Calculated properties

NaCl-type MgSe by DFT-PBEsol => mean atomic volume 20.2 Å3/atom
Ta10Nb (space group C2/m, No. 12), (001) facet, 7.1 Å thick film by HSE12s (remark: doubtful: it includes the strain energy of another functional's geometry) => E_surf 2.91 J/m2
2H-CrS2 (space group P63/mmc), neutral S interstitial, 24-atom cell, Cr-rich by rVV10 => formation energy 3.05 eV
PuRuB4 (space group Cmmm), Hf substituting for Pu, 1 in 4 by DFT-PBEsol (remark: not the ground state) => near-Fermi-level density of states (DOS, window half-width ≈ 0.4 eV) 0.708 states/eV per atom, spin polarization near E_F 61.42 %, total spin moment m_s of the cell 13.34 Bohr magnetons, maximum local spin moment 4.062 Bohr magnetons
Ga2Al5N7 (space group R3m, No. 160), C_N (site 1 of 7), dopant: C, 4.76% by DFT (r2SCAN) (remark: doubtful) => total spin moment m_s of the cell 1 Bohr magnetons, maximum local spin moment 0.292 Bohr magnetons
ZnIn5Te8 (space group C2, No. 5), neutral F_i, 28-atom host supercell by DFT (LDA) => near-Fermi-level density of states (DOS, window half-width ≈ 0.4 eV) 0.264 states/eV per atom
TiN3Cl3 (space group P-1, No. 2), S_Cl (site 2 of 3), 1 out of 12 by DFT (LDA) => total spin moment m_s of the cell 1 Bohr magnetons, maximum local spin moment 0.861 Bohr magnetons
CuSiO3 (space group Pmma, No. 51), Au_Cu, 1 out of 6 by r2SCAN+rVV10 (remark: not the ground state) => energy of substitution 2.83 eV
Mg3ZnTe4 (space group Cm) by MACE-MPA-0 (machine-learned potential) => formation energy -0.80 eV/atom
ZrTiPd (space group I4mm, No. 107), (110) facet, 11.2 Å thick film by optPBE-vdW (remark: doubtful: it includes the strain energy of another functional's geometry) => E_surf 1.86 J/m2
Ga2Al3P5 (space group R3m, No. 160), (11-20) facet, 7.7 Å thick film by HSEsol => theoretical band gap 1.96 eV
Sn5Se7 (space group C2/m), Bi substituting for Sn (site 3 of 3), 20% Bi by DFT (r2SCAN) => lattice parameter a 13.60 Å, b 4.044 Å, cell parameter along the c axis 12.56 Å, mean dopant–neighbour distance over the 3 closest atoms 2.839 Å, ΔV/V (per-atom volumes) -0.020 %
YBO2Se (space group Cmc21, No. 36) by DFT (r2SCAN) => electron effective mass m* 1.30 m_0
Sc5Ru4In (space group P4/mmm), (110) surface, 6.8 Å film by r2SCAN+D3(BJ)-ATM => theoretical band gap 0.00 eV
BaPtBi (space group P-6m2, No. 187), La_Ba, 1 out of 8 by DFT-PBEsol => energy of substitution -0.31 eV
ScAu5 (space group P-62m, No. 189), (10-10) facet, 17.3 Å thick film by HISS => theoretical band gap 0.00 eV